Calculated properties

compound & symmetry & case & functional & remark & E_f [eV per atom] \\
\hline
LaScZr2P4 & No. 10 & SL with (m, n) = (1, 1) & SG4 & - & -1.46 \\
cubic antiperovskite Ca3GeO & - & - & SevenNet-l3i5+D3(BJ) (machine-learned potential) & - & -1.67 \\
Ta4Nb2Mo3W3 & No. 166 & SL with (m, n) = (1, 1) & PBEsol & - & 0.05 \\
PdCd4Au2 & No. 115 & - & rSCAN & doubtful: it includes the strain energy of another functional's geometry & -0.18 \\